1. Ba3PdAs4 (#71): r2SCAN+rVV10 formation energy per atom -1.07 eV/atom
2. NaZrVO5 (#15): r2SCAN electron effective mass 1.50 m0
3. Y2TiTaSi2 (#115): r2SCAN density of states at the Fermi energy including spin-orbit interaction 0.56 per eV per atom, atomisation energy per atom including spin-orbit effects 5.63 eV/atom
4. Zr2PtSi2 (#12): r2SCAN rigidity modulus 77.2 GPa, modulus of elasticity in tension 201 GPa, transverse contraction ratio 0.30, mass density 8.42 g/cc, bulk modulus (K) 169 GPa, universal anisotropy factor AU 0.54